Simulation summary

HSE06 run on GeSi₇ [P-4m2, tetragonal] finished: theoretical smallest valence-to-conduction band gap at the same k-point = 1.274 eV